Computed values

MgAl2Se4 (R-3m, no. 166) was studied in rev-vdW-DF2, where its E_f equals -1.0 eV/atom.